First-principles data

MS2 run on Si4GeSn3 (P3m1), indium substitutional on tin (In_Sn) (site 1 of 3), dopant: In, 8.33% finished: density of states N(E) averaged over approximately EF ± 0.4 eV = 0.125 states/eV per atom